Computed values

PBE+U gives BaO2SV (#25) (spins ferromagnetic) a magnetic moment of 0.20 μB/atom.
PBE+U gives GdAu2Ga2 (P4/nmm) a magnetic moment of 0.00 μB/atom.
PBE0 gives CaPbCrNbO6 (F-43m) a magnetic moment of 0.30 μB/atom.
DFT-PBE predicts that C6Fe21VW (#216) has a magnetic moment of 1.21 μB/atom.
DFT-r2SCAN gives NiCO3 (R-3c) (spins alternating (0001) planes) a magnetic moment of 0.00 μB/atom.
PW91 predicts that CoMgO2 (#166) (at 8 GPa) has a magnetic moment of 0.75 μB/atom.
DFT-PBE gives a 2D sheet of AsCrS4 (remark: not the ground state) a magnetic moment of 0.50 μB/atom.
PBE+U gives CrMgO5V (#15) a magnetic moment of 0.38 μB/atom.
DFT-PBE predicts that Co3Ge2Hf3Si (#11) has a magnetic moment of 0.03 μB/atom.
revPBE predicts that Fe3Pt (#123) (on the lattice of MnFe3) has a magnetic moment of 1.92 μB/atom. Experimentally, unstrained Fe3Pt (Cu3Au type, Pm-3m) has a saturation moment per atom of 2.24 μB (0 K, ordered state).
vdW-DF-cx gives AlMnRuTa (#216) (-1.5% biaxial strain in the (001) plane, other dimensions held) a magnetic moment of 0.23 μB/atom.
r2SCAN+D3(BJ) gives PtSSe3V (#156) a magnetic moment of 0.21 μB/atom.
DFT-PBE predicts that Fe2MnNi7Pt2 (#47) has a magnetic moment of 1.20 μB/atom.
DFT-PBE gives FeNiPdPt (#47) a magnetic moment of 1.18 μB/atom.
DFT-r2SCAN predicts that TiAu2 (I4/mmm) has a magnetic moment of 0.18 μB/atom.
PBE+U predicts that Au2O3V (#15) has a magnetic moment of 0.06 μB/atom.